Calculated properties

[r²SCAN] Ho1 Zn2 [Imma, #74]: shear modulus = 46.9 GPa, Young's modulus = 117 GPa, Poisson ratio = 0.24, density = 8.49 g/cm³, hydrostatic bulk modulus = 75.7 GPa, universal anisotropy index = 0.21
[r2SCAN+rVV10] C₁₀H₅IO₃ [P1̄, #2]: shear modulus = 6.0 GPa, Young's modulus = 15.9 GPa, Poisson ratio = 0.33, density = 2.33 g/cm³, hydrostatic bulk modulus = 13.9 GPa, universal anisotropy index = 3.9
[r2SCAN+rVV10] Ba2 Ge1 Se5 Sn1 [Cmc2₁, #36]: shear modulus = 17.3 GPa, Young's modulus = 44.8 GPa, Poisson ratio = 0.30, density = 5.37 g/cm³, hydrostatic bulk modulus = 34.7 GPa, universal anisotropy index = 1.4
[r²SCAN] La3Pt8Ge3 [C2/m]: shear modulus = 38.1 GPa, Young's modulus = 104 GPa, Poisson ratio = 0.37, density = 13.3 g/cm³, hydrostatic bulk modulus = 130 GPa, universal anisotropy index = 0.53
[r²SCAN] Ca2Pd4AgSb3 [P-4m2]: shear modulus = 14.3 GPa, Young's modulus = 40.6 GPa, Poisson ratio = 0.42, density = 7.45 g/cm³, hydrostatic bulk modulus = 86.1 GPa, universal anisotropy index = 0.82
[r²SCAN] Al1 Pd1 Tm1 [Pnma, #62]: shear modulus = 37.3 GPa, Young's modulus = 100 GPa, Poisson ratio = 0.35, density = 8.78 g/cm³, hydrostatic bulk modulus = 110 GPa, universal anisotropy index = 0.77
[r²SCAN] Ba3 Sn4 Zn4 [Immm, #71]: shear modulus = 29.3 GPa, Young's modulus = 71.7 GPa, Poisson ratio = 0.22, density = 6.01 g/cm³, hydrostatic bulk modulus = 42.3 GPa, universal anisotropy index = 0.15
[r2SCAN+U] ScSnMoO6 [P42nm]: shear modulus = 99.3 GPa, Young's modulus = 258 GPa, Poisson ratio = 0.30, density = 5.57 g/cm³, hydrostatic bulk modulus = 211 GPa, universal anisotropy index = 1.3
[r2SCAN+rVV10] Cl9 P1 Te1 [Ima2, #46]: shear modulus = 6.3 GPa, Young's modulus = 16.4 GPa, Poisson ratio = 0.30, density = 2.61 g/cm³, hydrostatic bulk modulus = 13.7 GPa, universal anisotropy index = 0.26
[r²SCAN] La6 N5 [C2/m, #12]: shear modulus = 53.6 GPa, Young's modulus = 135 GPa, Poisson ratio = 0.26, density = 6.70 g/cm³, hydrostatic bulk modulus = 91.6 GPa, universal anisotropy index = 0.01
[r²SCAN] LiTb5Sn3 [P63/mcm]: shear modulus = 34.6 GPa, Young's modulus = 87.5 GPa, Poisson ratio = 0.26, density = 7.96 g/cm³, hydrostatic bulk modulus = 61.4 GPa, universal anisotropy index = 0.08
[r²SCAN] Lu1 O12 Y7 [I2₁2₁2₁, #24]: shear modulus = 67.1 GPa, Young's modulus = 175 GPa, Poisson ratio = 0.31, density = 5.55 g/cm³, hydrostatic bulk modulus = 151 GPa, universal anisotropy index = 0.10
[r²SCAN] Cu2 Ga2 S1 Se3 [C2, #5]: shear modulus = 33.8 GPa, Young's modulus = 88.0 GPa, Poisson ratio = 0.30, density = 5.30 g/cm³, hydrostatic bulk modulus = 73.3 GPa, universal anisotropy index = 0.79
[r2SCAN+rVV10] Ba1 Cd1 S2 [Pnma, #62]: shear modulus = 23.2 GPa, Young's modulus = 59.8 GPa, Poisson ratio = 0.29, density = 4.95 g/cm³, hydrostatic bulk modulus = 46.5 GPa, universal anisotropy index = 0.54
[r²SCAN] Ba1 Cu1 Nd2 O5 [P4/mbm, #127]: shear modulus = 65.9 GPa, Young's modulus = 170 GPa, Poisson ratio = 0.29, density = 7.19 g/cm³, hydrostatic bulk modulus = 134 GPa, universal anisotropy index = 0.26
[r2SCAN+U] Mn4OF8 [Cc]: shear modulus = 17.7 GPa, Young's modulus = 45.0 GPa, Poisson ratio = 0.27, density = 3.62 g/cm³, hydrostatic bulk modulus = 29.9 GPa, universal anisotropy index = 1.4
[r²SCAN] Ho3 Ni6 Si2 [Im3̄m, #229]: shear modulus = 76.7 GPa, Young's modulus = 193 GPa, Poisson ratio = 0.26, density = 9.19 g/cm³, hydrostatic bulk modulus = 133 GPa, universal anisotropy index = 0.22
[r2SCAN+rVV10] As1 N1 Sr4 Te1 [Cmcm, #63]: shear modulus = 30.0 GPa, Young's modulus = 74.0 GPa, Poisson ratio = 0.23, density = 4.57 g/cm³, hydrostatic bulk modulus = 46.3 GPa, universal anisotropy index = 0.32
[r2SCAN+rVV10] Ni1 Rh1 Sr2 [R3m, #160]: shear modulus = 11.4 GPa, Young's modulus = 30.2 GPa, Poisson ratio = 0.32, density = 4.65 g/cm³, hydrostatic bulk modulus = 25.0 GPa, universal anisotropy index = 6.5
[r²SCAN] Er(IO3)3 [P21/c]: shear modulus = 22.7 GPa, Young's modulus = 50.8 GPa, Poisson ratio = 0.12, density = 5.82 g/cm³, hydrostatic bulk modulus = 19.4 GPa, universal anisotropy index = 1.5; vs measured: Er(IO3)3 (phase not stated): density 5.95 g/cm³ (calculated X-ray density)
[r²SCAN] MnNiP4 [P2/m]: shear modulus = 135 GPa, Young's modulus = 320 GPa, Poisson ratio = 0.18, density = 5.02 g/cm³, hydrostatic bulk modulus = 164 GPa, universal anisotropy index = 0.71
[r²SCAN] Co1 Hf1 Mn1 [Imma, #74]: shear modulus = 80.3 GPa, Young's modulus = 202 GPa, Poisson ratio = 0.26, density = 11 g/cm³, hydrostatic bulk modulus = 137 GPa, universal anisotropy index = 0.60
[r²SCAN] Mg2Hg [Pnma]: shear modulus = 20.6 GPa, Young's modulus = 54.4 GPa, Poisson ratio = 0.32, density = 6.60 g/cm³, hydrostatic bulk modulus = 50.6 GPa, universal anisotropy index = 0.62
[r²SCAN] Al1 Cr1 O6 Pt1 [P4₂nm, #102]: shear modulus = 118 GPa, Young's modulus = 306 GPa, Poisson ratio = 0.29, density = 7.07 g/cm³, hydrostatic bulk modulus = 247 GPa, universal anisotropy index = 2.0